First-principles data

compound  case  theory  remark  result
the gas-phase dissociative ionization e⁻ + SiH2Ph → SiHPh + H⁺ + 2 e⁻  -  CCSD(T)//ωB97X-D3(BJ)  not checked against measurements  thermodynamic threshold (T = 0 K) 16.36 eV
(0001)-oriented β-Si₃N₄ with surface concentrations of 6.0 × 10¹⁴ OH/cm² and 6.0 × 10¹⁴ NH/cm²  C atom (in C3H9Si; bonded to 3 H and Si; one of 3 alike) of the adsorbed product of the step O-H* + SiMe3(NMe2) → O-SiMe3* + HNMe2, 0.67 nm⁻² coverage  PBEsol ΔSCF on r2SCAN+rVV10 geometries  not checked against measurements; the surface is metastable, as it has a lower form; the product may have lower forms  C 1s core-electron binding energy (CEBE) relative to that of C with 3 H and one Si as bonded neighbours in the free Me3SiNMe2 molecule -0.09 eV